Calculated properties

Calculations on a film with its surfaces parallel to the (110) planes of PdBaS2 (thickness ~11 Å, Ca replacing the outermost Ba atoms) with WC yield an E_vac − E_CBM of 3.68 eV.